Calculated properties

Formula	Space group	Case	Theory	Remark	Result
gas-phase ion-pair formation e⁻ + Al(OEt)2 → Al(OEt)⁺ + OEt⁻ + e⁻	-	-	ωB97M-V//ωB97X-D3(BJ)	not checked against measurements	thermochemical threshold at 0 K 9.65 eV
RhSi	P213	free-standing 0.45 nm diameter [111] nanowire, 10 atoms per repeat, as Rh5Si5	RPBE on rescaled r2SCAN geometries	partly reconstructed from the ideal cut	N(EF) 0.522 states/(eV atom)
BaPdSb2	Cmcm	r2SCAN structure, axes a < c < b	r2SCAN + Boltzmann transport with a constant relaxation time	this method missed its lab check on Hall coefficients for a constant mean free path; without dispersion, so weakly bound layers or chains may lie too far apart; so anisotropic that a polycrystal's value can lie far from the mean	ordinary RH (B ∥ a, B → 0, 295 K) -6.15 ×10⁻¹⁰ m³/C; low-field Hall coefficient R0 for H ∥ b at T = 295 K 2.27 ×10⁻¹⁰ m³/C; 295 K low-field ordinary Hall coefficient (B along c, electrons negative, holes positive) 10.4 ×10⁻¹⁰ m³/C; ordinary Hall coefficient R0 in the weak-field limit at 295 K, averaged over directions (negative for electron-like carriers) 2.17 ×10⁻¹⁰ m³/C
GeH3–SnH3 in an aqueous environment	-	bond at the dash intact, prior to any attack	ωB97M-V/SMD//B3LYP-D4	-	Wiberg index of the scissile Ge–Sn bond to the leaving group 0.97; IAO atomic charge at the Ge centre 0.16 e; IAO charge on the leaving Sn 0.59 e; ε_HOMO -9.477 eV; E_LUMO (possibly a diffuse state) 1.099 eV